Calculated properties

Q: What does r2SCAN meta-GGA give for AuGeP (C2)?
A: The average Bader charge of Au is -0.30 e, the average Bader charge of Ge is 0.45 e and the average Bader charge of P is -0.15 e.